Calculated properties

| Crystal | Symmetry | System | Functional | Result |
|---|---|---|---|---|
| MgSc2Sn | P4/mmm | Sb substituting for Sn, 1 in 8 | DFT-r2SCAN | unit-cell parameter a 4.533 angstrom; cell length c 4.318 angstrom; average nearest-neighbor distance at the 12-coordinate dopant site 3.168 angstrom; change in average atomic volume -0.088 % |
| Sn$_3$PO$_4$F$_3$ | P1 | hydrogen-for-oxygen substitution (1-fold site), 1/12 substitution | DFT-HSE06 | unit-cell parameter a 12.03 angstrom; cell length c 5.056 angstrom; average distance from the dopant atom to the nearest neighboring atom 1.403 angstrom; change in average atomic volume 5.596 % |